First-principles data

Q: What does rev-vdW-DF2 give for Th<sub>2</sub>BI<sub>2</sub> in No. 166?
A: The magnetic moment is 0.00 μB per atom.

Q: What does r2SCAN give for Zr5N6 in C2/m?
A: The magnetic moment is 0.00 μB per atom.

Task: estimate the r2SCAN+rVV10 result for BeSiAsP in Cc.
Answer: magnetic moment 0.00 μB per atom

Q: What does r2SCAN give for PtInGe in Cmce?
A: The magnetic moment is 0.00 μB per atom.

Task: estimate the r2SCAN result for PdS (palladium sulfide) in No. 131.
Answer: magnetic moment 0.00 μB per atom

Q: What does r2SCAN+rVV10 give for Au<sub>3</sub>AsSe<sub>4</sub> in No. 31?
A: The magnetic moment is 0.00 μB per atom.

Task: estimate the r2SCAN+U result for quadruple perovskite YCu<sub>3</sub>Cr<sub>4</sub>O<sub>12</sub>.
Answer: magnetic moment 0.30 μB per atom

Task: estimate the r2SCAN result for AgInSeS in I212121.
Answer: magnetic moment 0.00 μB per atom

Q: What does r2SCAN+rVV10 give for pyrite-type CdS<sub>2</sub> in No. 205?
A: The magnetic moment is 0.00 μB per atom.

Task: estimate the r2SCAN+rVV10 result for ScSbO<sub>4</sub> in No. 65.
Answer: magnetic moment 0.00 μB per atom

Q: What does r2SCAN+rVV10 give for ZnAl<sub>2</sub>GeN<sub>4</sub> in No. 121?
A: The magnetic moment is 0.00 μB per atom.

Task: estimate the PBEsol result for Sc<sub>3</sub>Cu<sub>4</sub>Si<sub>4</sub> (scandium copper silicide) in No. 71.
Answer: magnetic moment 0.00 μB per atom

Q: What does r2SCAN give for YPd<sub>2</sub>Al intermetallic in No. 194?
A: The magnetic moment is 0.00 μB per atom.

Q: What does r2SCAN give for YBO3 in Cmcm?
A: The magnetic moment is 0.00 μB per atom.

Task: estimate the r2SCAN result for Dy2Rh12As7 in P-3 (remark: 4f moments left out).
Answer: magnetic moment 0.00 μB per atom

Task: estimate the HSE06 result for MgZnSi<sub>2</sub>Sb<sub>4</sub> in No. 82.
Answer: magnetic moment 0.00 μB per atom